Within r²SCAN+rVV10, cubic HfO2 (111) (distorted by relaxation)/fcc Pd (111) (remark: it rests on a soft mode; an idealized interface; this method failed its lab check) is found to have an inverse interface capacitance (electronic and ionic response) of 1.1 m²/F and an EOT increase with ions allowed to relax of 0.4 angstrom.
Within r²SCAN+rVV10, tetragonal LaOF (101)/hexagonal Co (10-10) (remark: an idealized interface; this method failed its lab check) is found to have an inverse interface capacitance (electronic and ionic response) of -0.7 m²/F and an EOT increase with ions allowed to relax of -0.3 angstrom.
Within r²SCAN+rVV10, orthorhombic AlGaN2 (010)/cubic TiC (100) (remark: an idealized interface; this method failed its lab check) is found to have an inverse interface capacitance (electronic and ionic response) of -0.5 m²/F and an EOT increase with ions allowed to relax of -0.2 angstrom.
Within r²SCAN+rVV10, hexagonal BeO (10-10)/hexagonal Ru (10-10) (remark: an idealized interface; this method failed its lab check) is found to have an inverse interface capacitance (electronic and ionic response) of -0.8 m²/F and an EOT increase with ions allowed to relax of -0.3 angstrom.